Calculated properties

compound, space group, system, functional, remark, result
Tl2HgGeBr6, R3, "Tl-site Pb (site 1 of 2), 1 in 6", LDA, doubtful, net spin moment of the cell 0.048 μB; largest spin moment on one atom 0.013 μB
AuCu2, I41/amd, "(001) surface, 17.2 Å film", r2SCAN+rVV10+SOC, -, work function 4.94 eV
A15 Mo3Al, Pm-3n, "Co substituting for Mo, 16.7% Co", r2SCAN, -, lattice constant a 4.897 Å; mean distance from the doped site to its 14 nearest neighbours 2.842 Å; change in volume per atom -2.969 %
Mo3S2SeTe3, Cm, "Mo-site In (next to 1 S, 2 Se and 3 Te), 1 in 15", r2SCAN+rVV10, -, net spin moment of the cell 3 μB; largest spin moment on one atom 0.397 μB
SrMgZnGe2, F222, -, vdW-DF-C09, -, density of states within about 0.4 eV of the Fermi level 0.316 states/eV per atom
CrSbS3, Pnma, "(001) surface, 6.3 Å film", mBEEF, doubtful: it includes the strain energy of another functional's geometry, surface energy 0.07 J/m2
CsRbHgF6, P3m1, "neutral H interstitial, 27-atom cell, from the pure elements", r2SCAN+SOC, -, formation energy -3.38 eV
(110)-oriented C1b MnRhSb surface, -, 8.5 Å film, r2SCAN, -, density of states within about 0.2 eV of the Fermi level 0.571 states/eV per atom; spin polarisation near the Fermi level 3.97 %; largest spin moment on one atom 4.256 μB